Calculated properties

Formula, Method, Remark, Valence band offset E_v(film) − E_v(substrate) [eV], Conduction band offset E_c(film) − E_c(substrate) [eV]
cubic Dy₂O₃(110) on a cubic SrTiO₃(110) substrate, r2SCAN+rVV10 with HSE06 band edges, 4f levels left out, 0.63, 2.79